We ran transition-state theory on HSE06-D3(BJ)//r2SCAN+rVV10 on the etch step F2(g) → F (on a further Ge) + F (on a further H), with the surface's Ge-Ge and Ge-H parted, which frees HF, with the surface's Ge-Ge formed (the first reaction of F2 near the Ge-Ge back bond of (*Ge)(*GeH)GeF2; once the site has reacted with 1 HF) on (110) surface of germanium with every outermost atom terminated by a single hydrogen atom (cell area 1.36 nm²) (remark: r2SCAN+rVV10 missed its lab check on barriers; another bond may react more easily; its electronic state is in doubt; the saddle may be that of another motion) and found that its log10 of the forward rate per vacant site (s⁻¹) from the gas at a reactant partial pressure of 1 Torr and 25 °C is 4.3, its log10 of the forward rate per vacant site (s⁻¹) from the gas at a reactant partial pressure of 1 Torr and 250 °C is 4.2 and its log10 of the forward rate per vacant site (s⁻¹) from the gas at a reactant partial pressure of 1 Torr and 600 °C is 4.3.
When the oxidative addition reaction Pt(CH3)2(CO) + H2O → PtH(CH3)2(OH)(CO) in the gas phase is calculated with ωB97X-D3(BJ), the molar activation entropy from infinitely separated reactants along the singlet reaction path at 1 bar and 298 K is -154.6 J/(mol K) and the ΔZPVE from the separated reactants to the singlet TS is 0.6 kJ/mol.
We ran harmonic transition-state theory on rev-vdW-DF2 on the reaction Cu(CH3NC(CH3)NCH2)* → Cu* + CH3NC(CH3)NCH2* on Al/Cu-terminated η2-CuAl(001) (axes b < c < a) (remark: this method missed its lab check on barriers) and found that its lg(k_fwd/s⁻¹) at 200 °C is 6.2, its lg(k_fwd/s⁻¹) at 300 °C is 7.4, its lg(k_fwd/s⁻¹) at 400 °C is 8.2 and its base-10 logarithm of the per-site reverse rate constant in s⁻¹ at 300 °C and unit coverages is 5.7.
When an isolated Pt adatom at the A-type step (square microfacet) of Pd(111) is calculated with transition-state theory on RPBE with PBEsol's prefactor (remark: the same calculation in r2SCAN+rVV10 missed its lab check on barriers; the adatom is metastable, as it's lower once it enters or rearranges the surface; the slab's magnetism may be an artefact; only a scale, as the barrier is under 3 kT), the Γ_hop per path on the terrace at 250 °C is 9.8e+10 s⁻¹ and the Γ_hop per path on the terrace at 400 °C is 1.9e+11 s⁻¹.